Calculated properties

formula & symmetry & case & method & remark & result \\
\hline
an isolated pair of neutral Nb and Pd atoms & - & lowest electronic state found, classical scattering by the repulsive part of the potential, by centre-of-mass energy & scalar-relativistic LDA & not checked against measurements & momentum-transfer cross section at 100 eV 4.53 Å²; momentum-transfer cross section at 300 eV 3.02 Å²; momentum-transfer cross section at 1000 eV 1.78 Å²; momentum-transfer cross section at 3000 eV 0.953 Å² \\
C54 TiSi2(001) / 4 atomic planes of hcp Ti(0001) / bcc Mo(110) junction & - & bottom/middle/top, coincidence cell of 7:19:21 surface cells, strained by ≤ 2.9%, close-packed rows at 11° (middle vs bottom) and 0° (top vs middle), c > b > a & LDA + Landauer transport & the same calculation in r2SCAN missed its lab check on sharp joins of pure metals; an idealized interface; its magnetic state is unsure; a lower structure may exist & spin-up areal resistance 7.80 fΩ m²; spin-down specific resistance 7.80 fΩ m² \\
fluorinated beta-Ga$_2$O$_3$(010), 11.6 F/nm² & - & reaction Ga* + 3 F* + 2 NH3(g) → Ga vacancy + GaF3(NH3)2(g) at a top Ga atom (originally bonded to 3 F and 2 O), in-plane supercell area: 1.37 nm2 & HSE06-D3(BJ)//r2SCAN+rVV10 & not checked against measurements; the surface is metastable, as it has a lower form & overall energy of reaction per atom etched 1.78 eV \\
gas-phase dissociation Mo(PhEt)2 → Mo(PhEt) + PhEt & - & PhEt: ethylbenzene & B2GP-PLYP-D3(BJ)//ωB97X-D3(BJ) & not checked against measurements & bond cleavage energy at 0 K 3.99 eV \\
Mn substituting for Al at the (211) twin boundary in θ-CuAl2 & - & one solute atom per 0.74 nm² & GGA-PBEsol & not checked against measurements & minimum segregation energy over all sites, relative to a substitutional site in bulk CuAl$_2$ (negative if bound) -0.47 eV \\
O* on Ru(0001) with 3.9 pre-adsorbed O* per nm² & - & periodic surface cell of 1.02 square nanometres & rev-vdW-DF2 & - & d$_{min}$(O–Ru), adsorbate O to surface Ru 1.98 Å \\
BN & F-43m & coherent twin boundary on (111), a rotation twin, under 2% tensile biaxial strain in the plane, repeated every 36 Å & r²SCAN & not checked against measurements; a shift away from the gap comes only from the repetition & computed decrease in band gap -0.061 eV; valence band maximum relative to that of the perfect crystal -0.006 eV; ΔE$_c$ relative to the perfect crystal (positive = higher in energy) 0.055 eV \\
In-Ga-Zn oxide (amorphous, 2:1:1 metal atomic ratio) & - & O atom (bonded to 1 In, 1 Ga and 1 Zn; 3.63 Å from the defect) at an O vacancy (charge 0; the missing O was bonded to 2 In and 2 Zn; nearest metals Zn at 1.6 Å, Zn at 1.9 Å, In at 2.1 Å, In at 2.5 Å and Ga at 3.4 Å) & HSE06 on r2SCAN geometries & such values missed their lab check; a learned potential made the glass & C_Q (e²qQ/h) of ¹⁷O 4.66 MHz \\
dissociative attachment process e + GeF$_3$Cl → F⁻ + GeF$_2$Cl in the gas phase & - & - & CCSD(T)//ωB97X-D3(BJ) & not checked against measurements & minimum energy thermochemically required for the reaction at 0 K 2.03 eV \\
SiF$_3$-OAs(OH)$_2$ + OH⁻ reaction in water (Si–O cleavage, cluster model of arsenic-doped oxide) & - & plus 3 explicit H2O, etchant conc. 1 M, proceeding associatively on a path other than the lowest found & ωB97M-V/C-PCM//B3LYP-D4 & this method missed its lab check & overall free-energy barrier ΔG‡ (25 °C, largest climb from the reactants or any earlier minimum) 76.2 kJ mol⁻¹ \\
a-Al$_2$O$_3$ (7.2 OH/nm²) & - & reaction [C11H19O2]* + MoO2Cl2 → Cl* + [C11H19O2]MoO2Cl* at a full inhibitor layer of 2,2,6,6-tetramethyl-3,5-heptanedione (enol) (bound by Hthd + OH* → C11H19O2* + H2O; 1.8 per nm²), less one molecule per cell,, 1.11 nm² periodic slab model & r2SCAN+rVV10 & not checked against measurements; in the adsorbed product the ligand only bridges to the surface; one patch of a glass that a learned potential made; the slab has a lower form & adsorbed-product state energy with respect to the isolated reactants -1.02 eV \\
hexagonal aluminum nitride & #186 & (0001) Shockley partial with b = 1/3⟨1-100⟩ and 30° character, Burgers vector 1/3⟨1-100⟩, line along ⟨11-20⟩, glide plane (0001), core structure: shuffle set, without the glide set's core column, dipole array with cores 14 Å apart & HSE06 on r2SCAN geometries & this method missed its lab check & E$_{HOMO}$ − E$_{VBM}$(bulk) over both dislocation cores, with bulk E$_g$ = 5.59 eV 1.17 eV; lowest empty electronic level of the two cores, referenced to the bulk E$_v$ (E$_g$,bulk = 5.59 eV) 2.31 eV \\
CH3CH2I adsorbed on Ir(111) precovered with 1.9 hfac per nm² & - & 1.61 nm² cell, hfac: hexafluoroacetylacetonate & rev-vdW-DF2 & - & net adsorbate charge (Bader partitioning of the electron density) 0.41 e; work function change upon adsorption, ΔΦ -0.55 eV; harmonic ν$_{max}$ of the adsorbate 3035 cm⁻¹ \\
NbF$_5$(C$_2$H$_4$) → NbF$_5$ + C$_2$H$_4$ (gas phase) & - & - & ωB97M-V//ωB97X-D3(BJ) & not checked against measurements & bond cleavage energy at 0 K 0.37 eV \\
MoSi2 & I4/mmm & free-standing 1.17 nm thick (001) film, 9 atomic layers, both faces Si-terminated and cut 1.29 Å above the next Mo layer, with 9.7 Cl atoms/nm² adsorbed in an ordered layer on the top face & RPBE on rescaled r2SCAN geometries & not checked against measurements; the adsorbed atoms are so close that they probably repel and overlap & energy of adsorption per chlorine atom from 1/2 Cl$_2$, negative when bound, neglecting zero-point vibrations -1.74 eV \\
bare (110) face of InP & - & reaction SiH4(g) → SiH3* + H* (dissociative adsorption; SiH3 goes to the P atom and H to the In atom) at two top atoms that surface each other across a trough (bare In and bare P), computational cell spanning 1.47 nm^2 & RPBE//r2SCAN+rVV10 & r2SCAN+rVV10 missed its lab check on barriers & E$_{act}$ (adsorbed reactants → TS) 0.70 eV; ΔE‡ relative to separated reactants 0.80 eV; activation barrier for the reverse reaction 0.55 eV; overall activation energy (maximum energy increase from any state to any later state) 0.80 eV \\